Calculated properties

Q: What does EAM (force field) give for AgCu intermetallic (space group No. 11) (-0.75% axial strain in the [001] direction)?
A: The volume per atom is 15 Å^3/atom.

Q: What does HSE06 give for Mg3CdZn2Se6 (magnesium cadmium zinc selenide) (space group No. 8) (at the lattice parameters of Mg3CdZn2S6)?
A: The calculated minimum direct energy gap is 3.309 eV.